Formula & Space group & System & Method & Remark & Solute-vacancy binding energy (positive if they attract) [eV] \\
\hline
niobium nitride (Nb₄N₃) & No. 139 & vacancy-mediated migration of tin, on Nb's site, paired with a vacancy of Nb & PBEsol on r2SCAN geometries & not checked against measurements; the host rearranges differently round the pair and the lone vacancy & 0.78 \\
titanium aluminum carbide (Ti₂AlC) & No. 194 & vacancy-mediated migration of iridium, on Al's site, paired with a vacancy of Al & PBEsol on r2SCAN geometries & not checked against measurements & 0.36 \\